| compound | space group | method | result |
|---|---|---|---|
| LiCdPSe4 | I-4 | HSE06 | calculated Eg^dir 3.09 eV; calculated fundamental gap including spin–orbit effects 2.76 eV |
| orthorhombic Zn2Ti2SnO7 | Cmcm, No. 63 | r2SCAN | calculated Eg^dir 2.86 eV; calculated fundamental gap including spin–orbit effects 2.79 eV |
| monoclinic WICl3 | C2/m, No. 12 | HSE06 | calculated Eg^dir 1.20 eV |
| triclinic CsCdFe2Cl8 | P-1, No. 2 | HSE06 | calculated Eg^dir 1.26 eV |
| tetragonal CsNa2TcO4 | I-42m, No. 121 | HSE06 | calculated Eg^dir 2.94 eV |
| monoclinic K4Ge(P2S6)2 | C2/c, No. 15 | r²SCAN+rVV10 | calculated Eg^dir 2.49 eV |
| tetragonal Ra2CaCu2HgO6 | P4/mmm, No. 123 | HSE06 | calculated Eg^dir 2.49 eV; calculated fundamental gap including spin–orbit effects 1.63 eV |
| triclinic C21H13BF2N2S | P-1, No. 2 | HSE06 | calculated Eg^dir 2.05 eV; calculated fundamental gap including spin–orbit effects 2.01 eV |